When ZnGeAsP (space group I2$_1$2$_1$2$_1$) is calculated with evGW0 from r2SCAN, the minimum direct band gap (evGW0) is 1.74 eV. When Li$_3$VSe$_4$ (space group P$\bar{4}$3m) is calculated with evGW0 from r2SCAN, the minimum direct band gap (evGW0) is 4.06 eV. We ran evGW0 from r2SCAN on HgGa2GeAs4 (space group I-42m) and found that its minimum direct band gap (evGW0) is 0.50 eV. When Al5As3Se3 (space group Pmm2) is calculated with evGW0 from r2SCAN, the minimum direct band gap (evGW0) is 2.74 eV. When Sc$_2$Ti$_2$O$_7$ (space group C2/m) is calculated with evGW0 from r2SCAN, the minimum direct band gap (evGW0) is 6.68 eV. We ran evGW0 from r2SCAN on In$_5$As$_3$S$_3$ (space group Pmm2) and found that its minimum direct band gap (evGW0) is 1.23 eV. When SrZn$_2$O$_3$ (space group Immm) is calculated with evGW0 from r2SCAN, the minimum direct band gap (evGW0) is 4.38 eV. When BaAg$_2$F$_4$ (space group Pnma) is calculated with evGW0 from r2SCAN, the minimum direct band gap (evGW0) is 4.52 eV. When Th2S3-type Ti$_2$O$_3$ is calculated with evGW0 from r2SCAN, the minimum direct band gap (evGW0) is 0.72 eV. When Ca$_2$(O$_2$)F$_2$ (space group C2/m) is calculated with evGW0 from r2SCAN, the minimum direct band gap (evGW0) is 8.55 eV. When LaAsO$_3$ (space group P2$_1$/m) is calculated with evGW0 from r2SCAN, the minimum direct band gap (evGW0) is 5.29 eV. We ran evGW0 from r2SCAN on chalcopyrite-type ZnGeP$_2$ and found that its minimum direct band gap (evGW0) is 2.17 eV. In experiments on ZnGeP2 (I-42d), the smallest direct gap is 2.39 eV (300 K, reflectance spectra).